First-principles data

When δ-tungsten mononitride is calculated with MS1, the density of states within about 0.4 eV of the Fermi energy is 0.502 states/eV per atom. We ran PBEsol on phosphorus replacing sulfur in Yb2MnS4 (I41/amd, no. 141) (1 in 16) (remark: 4f moments left out) and found that its density of states within about 0.4 eV of the Fermi energy is 0.144 states/eV per atom, its spin polarization near the Fermi level is 92.92 %, its total magnetization of the cell is 19 Bohr magnetons and its maximum atom-resolved spin moment is 4.194 Bohr magnetons. When gold replacing nickel in ScNi4Ga (F-43m, no. 216) (1 in 16) is calculated with OFR2, the density of states within about 0.4 eV of the Fermi energy is 0.774 states/eV per atom. We ran r2SCAN on Ca4CuGa (I422) and found that its density of states within about 0.4 eV of the Fermi energy is 0.821 states/eV per atom. We ran HSE06 on gallium replacing thallium in YbPdTl (P31m, no. 157) (1 in 9) and found that its density of states within about 0.4 eV of the Fermi energy is 0.410 states/eV per atom. We ran PBEsol on lithium replacing iron in iron indium selenide (I-42m, no. 121) (1 in 5) and found that its density of states within about 0.4 eV of the Fermi energy is 0.295 states/eV per atom, its spin polarization near the Fermi level is -82.37 %, its total magnetization of the cell is 17 Bohr magnetons and its maximum atom-resolved spin moment is 3.263 Bohr magnetons. When cobalt replacing chromium in WMo3CrC5 (Amm2, no. 38) (1 in 5) is calculated with HSE06, the density of states within about 0.4 eV of the Fermi energy is 0.178 states/eV per atom. We ran HSE06 on Fe5GaAl2 (I4/mmm, no. 139) and found that its density of states within about 0.4 eV of the Fermi energy is 0.349 states/eV per atom, its spin polarization near the Fermi level is -33.48 % and its maximum atom-resolved spin moment is 2.784 Bohr magnetons.